Simulation summary

HSE06 predicts that ordered Mg0.2Zn0.8O (No. 71) has a theoretical band-gap energy of 3.08 eV. Measurements on Mg0.2Zn0.8O (alloy, wurtzite, P63mc) find an optical gap of 3.75 eV (film, 300 K, nominal composition, Mg fraction 0.1725 by EDX, Tauc plot of absorption). PBEsol gives MoNiCuAl (No. 99) (+1% biaxial strain in the (100) plane) a length of lattice vector c of 6.947 angstrom, a density of 7.988 g/cm^3, a mean nearest-neighbour distance of 2.526 angstrom, a shortest Al–neighbor distance in the first coordination shell of 2.458 angstrom, a first-shell Al bond distance (max.) of 2.735 angstrom and an ε_⊥ (normal to the (100) plane) of -0.935 %. r²SCAN predicts that MgZrN2 (No. 156) has a bulk elastic modulus of 177 GPa. HSE06 gives Cr2GaN (No. 194) a theoretical band-gap energy of 0.00 eV. PET-OMat-S (machine-learned potential) gives MgY2Ag (P4mm) a θ_D from the mean sound velocity of 229.7 K. HSE12s predicts that FePt3 (No. 139) (+1.5% biaxial strain in the (001) plane, other dimensions held) has a net magnetization of 1.25 μB/atom. In experiments on unstrained FePt3 (disordered, Fm-3m), the saturation moment per atom is 1 μB (disordered by plastic deformation, 24.9 at.% Fe). mBEEF gives Ca2Ir3As4 (P4mm) a formation energy per atom of -0.70 eV per atom. r²SCAN predicts that In2Al5As4Sb3 (R3m) (-0.75% uniaxial strain along [0001]) (remark: doubtful: the gap is so narrow that the bands may be crossed or inverted) has a theoretical band-gap energy of 0.09 eV. r²SCAN gives InTlBr6 (No. 148) an average volume per atom of 30.8 Å^3/atom. SevenNet-0 (machine-learned potential) gives TaCo3 (No. 194) a C44 of 34.75 GPa, a Poisson's ratio (Voigt–Reuss–Hill average) of 0.403, a longitudinal sound speed in the polycrystalline material of 4.712 km/s, a S-wave velocity of the polycrystalline material of 1.901 km/s and a θ_D from the mean sound velocity of 280.1 K. rev-vdW-DF2 predicts that GeSnO2Br2 (No. 99) has a formation energy per atom of -1.08 eV per atom. PBEsol gives MoPd (Pmma) (+4.5% biaxial strain in the (100) plane, other dimensions held) a mean density of states in a window of roughly ±0.2 eV centred on E_F of 0.901 states/eV per atom, an average band velocity magnitude at E_F of 3.273 10⁵ m/s, an E_strain of 94.35 meV/atom and an avg. in-plane stress (+ = tension) of 20.14 GPa. PBEsol gives Ba2CrNbO6 (No. 225) (+1.6% uniaxial strain along [111]) (remark: not the ground state; doubtful) a direction-averaged hole mass m_h (harmonic mean) of 2.793 m_e. optB86b-vdW gives MgLa2CoO6 (No. 148) a mean density of states in a window of roughly ±0.2 eV centred on E_F of 0.566 states/eV per atom, a spin polarisation near the Fermi level of -99.77 % and a maximum local spin moment of 0.733 Bohr magnetons. BEEF-vdW predicts that NpRh2Ge2 (No. 139) (+3% uniaxial strain along [001]) (remark: doubtful: the cell isn't fully relaxed) has a mean density of states in a window of roughly ±0.2 eV centred on E_F of 1.276 states/eV per atom, a spin polarisation near the Fermi level of 64.04 %, a maximum local spin moment of 4.025 Bohr magnetons, an E_strain of -0.777 meV/atom and an axial stress under uniaxial loading (tensile positive) of 4.380 GPa. HSE06@PBE predicts that SnSi2O6 (No. 21) (+2.4% biaxial strain in the (001) plane) has a theoretical band-gap energy of 5.19 eV. LDA predicts that EuPd (Cmcm) has a net magnetization of 3.44 μB/atom. EAM (force field) predicts that MgZr2Pt9 (P4/mmm) (+2% biaxial strain in the (110) plane, other dimensions held) has an E_strain of 13.07 meV/atom and an avg. in-plane stress (+ = tension) of 5.843 GPa. HSE06 predicts that Ca4Bi4O8IBr3 (No. 8) (-1% biaxial strain in the (010) plane) has a theoretical band-gap energy of 4.10 eV. rMS-RPBEl gives RbAgSiBr6 (No. 149) (remark: doubtful) a direction-averaged hole mass m_h (harmonic mean) of 4.796 m_e. r²SCAN gives Hf4ZrN4 (No. 87) (-1.5% biaxial strain in the (001) plane, other dimensions held) (remark: doubtful) an E_strain of 10.18 meV/atom. mBJ predicts that SnO2 (No. 40) (remark: doubtful) has a direction-averaged hole mass m_h (harmonic mean) of 4.629 m_e. r²SCAN predicts that ScPtAuCu (No. 47) (on the lattice of ScPtNiCu) has a mean density of states in a window of roughly ±0.2 eV centred on E_F of 0.547 states/eV per atom and an average band velocity magnitude at E_F of 4.045 10⁵ m/s. OFR2 gives Hf2S2SeTe (No. 8) (remark: doubtful: the gap is so narrow that the bands may be crossed or inverted) a theoretical E_g^dir of 0.357 eV.